According to PBEsol on r²SCAN geometries, Mn impurity in RuSi in Pm-3m, #221 (chemical potentials bounded by the elemental phases or spontaneous vacancy formation, competing compounds not considered) (remark: the same calculation in r2SCAN missed its lab check; may not be converged with the cell's size; this route is in doubt) has an equilibrium Ea for Si-vacancy-assisted diffusion from the ground-state site, Ru-rich of 3.49 eV and an equilibrium Ea for Si-vacancy-assisted diffusion from the ground-state site, Si-rich of 6.25 eV.